Computed values

HISS + transition-state theory with a kT/h prefactor run on a Si dangling bond (backed by one Ge, one O and one Si) near the interface of HfO2/SiO2 on Si0.75Ge0.25(001) strained to Si, 0.6 Å into the Si0.75Ge0.25 from interface 1, the upper (001) face of Si0.75Ge0.25 against SiO2, total charge +1, reaction: Si-H + H in a bond of the channel → bare Si + H2 (remark: one path at one site in one model; the same calculation in HSE06 missed its lab check) finished: log10 of the zero-point-energy-corrected forward reaction frequency in Hz (s⁻¹) at 125 °C = 1.8, log10 of the zero-point-energy-corrected forward reaction frequency in Hz (s⁻¹) at 400 °C = 6.6, log10(k_reverse [s⁻¹]) at 125 °C, incl. ZPE = 2.7, log10(k_reverse [s⁻¹]) at 400 °C, incl. ZPE = 7.1
transition-state theory on rev-vdW-DF2//r2SCAN+rVV10 (no better than guessing on published processes) run on bare TiN(100) versus amorphous Al2O3 with 7.2 OH per nm², initial uptake of bis(ethylbenzene)molybdenum after the inhibitor aniline (100 Pa; a full layer wherever it stays), precursor at 10 Pa (remark: this method missed its lab check on sticking probabilities; first steps on ideal surfaces, not a film's selectivity; one patch of a glass that a learned potential made; the slab has a lower form; this approach missed its lab check on selectivity; uptake on TiN(100) may be too low) finished: log10(rate on TiN(100) / rate on Al2O3) at 150 °C = -39.3
RPBE run on N-doped (10-13)[1-210] symmetric tilt grain boundary in hcp Ru, 1.5 solute atoms per nm² (remark: the same calculation in r2SCAN missed its lab check) finished: segregation energy at the most stable site, relative to the most stable site in bulk Ru (negative = bound) = -1.26 eV
r2SCAN+rVV10 run on free-standing (201) slab of antipolar orthorhombic (Pbca) ZrO2 with 5 cation layers, indexed on a 10.1 × 5.3 × 5.1 Å cell, bare (remark: not checked against measurements; it may have no barrier to the lower form; only metastable) finished: d_1,2 (cation layers numbered from the higher-E_vac surface) = 1.390 Å, d_2,3 (cation layers numbered from the higher-E_vac surface) = 2.022 Å, d_3,4 (cation layers numbered from the higher-E_vac surface) = 1.737 Å, d_4,5 (cation layers numbered from the higher-E_vac surface) = 1.700 Å
r2SCAN ΔSCF on HSE06 geometries run on amorphous Hf0.5Zr0.5O2 on amorphous SiO2, mean line of the regular Zr atoms inside the amorphous Hf0.5Zr0.5O2 in a stack (remark: one small model of the interface) finished: Zr 3d binding energy relative to gas-phase ZrF4 (solid referenced to the valence band maximum of amorphous Hf0.5Zr0.5O2, gas to the vacuum level) = -11.13 eV
r²SCAN run on non-crystalline In–Ga–Zn oxide with [In]:[Ga]:[Zn] = 4:1:1, H atom (of a hydroxyl; nearest O at 0.993 and 1.77 Å; its O has Ga at 2.00 Å (which has 6 O), In at 2.18 Å (6 O), In at 2.51 Å (6 O)) at interstitial H (charge +1; as a hydroxyl; nearest metals Ga at 2.4 Å, In at 2.6 Å, In at 2.6 Å, In at 2.9 Å and Ga at 3.2 Å) (remark: such values missed their lab check, which had only other elements; a learned potential made the glass) finished: ²H QCC (C_Q) = 0.210 MHz, EFG asymmetry parameter η = 0.04
r²SCAN run on cubic ruthenium monoaluminide (Pm-3m, cubic), molybdenum diffusion via vacancies, on Al's site, paired with a vacancy of Al (remark: not checked against measurements; activation energies built on it missed their lab check) finished: migration barrier in all three dimensions = 4.24 eV, maximum saddle-point energy of the dopant-moving jumps, with the lowest dopant–vacancy pair as zero = 4.24 eV
r2SCAN+rVV10 run on organosilicate glass (SiCOH) with CH2 as a quarter of its bridges (modelled as Si32C16O48H32), one N2 molecule, at one cell's lowest site, centred 2.76 Å from the nearest atom of the undisturbed glass, closest contact N to H 2.59 Å, at rest (remark: the glass is a bond-switching model) finished: net charge of the molecule from Bader analysis = -0.01 e, molecular bond length = 1.112 Å, greatest distance moved by any atom of the glass = 0.13 Å, host strain energy = 0.00 eV
r2SCAN+rVV10 run on acetic acid adsorbed on hydroxylated monoclinic HfO2(001), with 7.6 bridging OH per nm², coverage 0.95 per nm², intact (remark: at best metastable, as a reacted form is lower in r2SCAN+rVV10) finished: Bader charge on the adsorbate (net, positive for electron loss) = 0.00 e, change in vacuum level on adsorption = -0.57 eV
RPBE//rev-vdW-DF2 run on elementary step Mo(OH)Cl4(ads) + H(ads) → MoCl4(ads) + H2O(ads) on the Si-terminated (110) surface of Mo3Si (remark: only an estimate, as no saddle converged; further bonds break past the saddle) finished: energy barrier measured from the isolated adsorbed reactants = 1.45 eV
ωB97M-V//r2SCAN+rVV10 run on Si0.5Ge0.5(100)(2×1) with one Cl per dimer atom, etch step (*Si)SiCl3 → *SiCl + SiCl2(g) (SiCl2 leaving; once the site has reacted with 2 Cl2), 1.22 nm² cell (remark: r2SCAN+rVV10 missed its lab check on desorption; includes the strain of a crowded layer; one random arrangement of the alloy) finished: reaction energy to the separated products = 0.81 eV
HSE06 ΔSCF run on Al2O3-covered, indium-terminated InP(001), P atom (bonded to 4 In at 2.52 to 2.65 Å; 2.0 Å into the InP from the interface) in a stack (remark: atoms' shifts narrowly missed their lab check; one small model of the interface) finished: core-level shift (CLS) of P 2p from its mean binding energy at interior sites of the InP = -0.07 eV
HSE run on H-decorated O vacancy near the interface of amorphous SiO2 on amorphous InGaZnO4 (interface model 2), 5.7 Å into the amorphous SiO2 from interface 2 (remark: one site in one model; the passivant doesn't stay bonded at the defect; binding against interstitial H probably comes from the glass's unlike sites, not an attraction; its depth differs with its charge; not checked against measurements) finished: binding energy versus interstitial H 5.0 Å into amorphous SiO2, positive if bound, E_F at the center of the a-InGaZnO4 band gap = 0.35 eV
scalar-relativistic r2SCAN run on Ca + Sc system (two neutral atoms in free space), lowest electronic state found finished: ΔE from the lowest to the next-lowest electronic configuration found at R = 1.8 Å = 0.14 eV, ΔE from the lowest to the next-lowest electronic configuration found at R = 2 Å = 0.08 eV, ΔE from the lowest to the next-lowest electronic configuration found at R = 2.2 Å = 0.18 eV, ΔE from the lowest to the next-lowest electronic configuration found at R = 2.4 Å = 0.19 eV, ΔE from the lowest to the next-lowest electronic configuration found at R = 2.6 Å = 0.44 eV, ΔE from the lowest to the next-lowest electronic configuration found at R = 2.8 Å = 0.40 eV
ωB97M-V//ωB97X-D3(BJ) run on F⁻ formation via the gas-phase ion-pair process OF + e → F⁻ + O⁺ + e (remark: not checked against measurements; unsure, as CCSD(T) disagrees) finished: 0 K thermochemical threshold energy = 12.74 eV
LC-ωPBE-D3(BJ)/SMD//B3LYP-D4 run on Ge–H bond breaking by F⁻ attack on Ge(SiH3)2(OH)-H in water (cluster model for SiGe), 3 further explicit waters, etchant at 1 mol/L, associative path (remark: this method missed its lab check; no saddle was found, so a constrained structure stands in for it) finished: first transition-state free energy referenced to the reactants at infinite separation (germanium–fluorine bond formation, 25 °C) = 66.0 kJ mol⁻¹
r²SCAN run on non-crystalline In–Ga–Zn oxide with [In]:[Ga]:[Zn] = 1:1:2, In atom (bonded to 5 O; 3.32 Å from the defect) at an O vacancy (charge +2; the missing O was bonded to 1 In and 3 Zn; nearest metals Zn at 2.0 Å, Zn at 2.0 Å, Zn at 2.3 Å, In at 2.4 Å and In at 3.3 Å) (remark: not checked against measurements; a learned potential made the glass; includes a lasting rearrangement of the glass; without the cell's charged background, about 0.2 eV higher per unit of positive charge; with the core hole its sign may differ) finished: initial-state In 1s core-level binding energy shift relative to the In average in the defect-free film = 0.14 eV, initial-state In 1s core-level shift (CLS) from the same atom's binding energy in the pristine structure = 0.37 eV
PBE0-D3(BJ)//ωB97X-D3(BJ) run on gas-phase ion-pair formation e⁻ + SiMeF3 → SiF3⁻ + CH3⁺ + e⁻ (remark: not checked against measurements) finished: 0 K thermochemical threshold energy = 11.93 eV
LDA run on La-doped layered hexagonal Al0.75Sc0.25N (2.08% of cation sites, layers held flat), stress-free, one quasi-random Al35Sc12LaN48 cell (remark: not checked against measurements) finished: ΔE relative to wurtzite = 94.5 meV per formula unit
optB88-vdW//rev-vdW-DF2 run on elementary step SiClI2* → SiI2* + Cl* at the Ni/Si-terminated (111) surface of NiSi (remark: not checked against measurements; the surface itself rearranges; a bond is so stretched that an adsorbate may be little more than its pieces) finished: surface reaction energy ΔE, each adsorbate in its own cell = -0.63 eV
HSE06-D3//r2SCAN+rVV10 run on SF6 on hydroxylated α-cristobalite SiO2(101) with 4.9 Q3 silanols per nm², coverage 0.61 per nm², intact (remark: the same calculation in r2SCAN+rVV10 missed its lab check) finished: E_ads (negative for stable adsorption) = -0.25 eV
r2SCAN+rVV10 run on W(110) (clean surface), O atom (in C6H15O3Si; bonded to C and Si, and to W of the surface; one of 2 alike) of reacted Si(OEt)4 (split into C6H15O3Si (on W) and C2H5O (on W)), coverage 0.88 per nm² (remark: other products may be lower) finished: internuclear distance of the oxygen-carbon bond = 1.44 Å, internuclear distance of the oxygen-silicon bond = 1.74 Å, O–W bond length to the surface = 2.22 Å, height above the topmost non-hydrogen atom of the adsorbate-free surface = 2.3 Å
HSE06 on r2SCAN geometries run on non-crystalline In–Ga–Zn oxide with [In]:[Ga]:[Zn] = 2:1:1, In atom (neighbours O at 2.13, 2.15, 2.21, 2.23, 2.27 and 2.37 Å; nearest metal Zn at 3.08 Å; 4.11 Å from the defect) at an O vacancy (charge +1; the missing O was bonded to 1 In, 1 Ga and 1 Zn; nearest metals Ga at 1.7 Å, In at 1.9 Å, Zn at 2.0 Å, Ga at 3.2 Å and Zn at 3.5 Å) (remark: a learned potential made the glass; this form is never the stable one in HSE06) finished: N_s↑ − N_s↓ in the atom's PAW sphere = 0.002 electrons, atomic p spin population (PAW sphere) = 0.001 electrons, l = 2 spin population in the atom's PAW augmentation sphere = 0.000 electrons
LDA run on Li/P co-substituted wurtzite GaN with cation-site fractions of 12.5% Li and 12.5% P, stress-free, one quasi-random Ga36Li6P6N48 cell (remark: not checked against measurements) finished: open-circuit LA velocity along c, v_L^D = 7.52 km/s